{"compound": "clean Ru(0001)", "system": "reaction HfCp(OMe)3 → C8H13HfO3* + H* (by C-H scission; HfCp(OMe)3 = (cyclopentadienyl)trimethoxohafnium) at a full inhibitor layer of acetylacetone (enol) (bound by Hacac → C5H7O2* + ½ H2; 2.5 per nm²), less one molecule per cell,, surface cell area 1.57 nm²", "method": "r2SCAN+rVV10", "remark": "an unconfirmed saddle; other bonds change too", "transition-state C–H distance (reacting atoms) [Å]": 1.34, "transition-state H–Ru distance (reacting atoms) [Å]": 1.70, "transition-state C–Ru distance (reacting atoms) [Å]": 2.21}